Computed values

r2SCAN gives a crystalline AgTi electrode on a-HfSiO4, interfacial oxygen 7 nm⁻² (remark: a learned potential made the glass; this method failed its lab check) an effective work function of 4.284 eV.
r2SCAN predicts that crystalline MoAlN2 on amorphous HfO2 with 7 O/nm² between them (remark: a learned potential made the glass; this method failed its lab check) has an effective work function of 4.003 eV.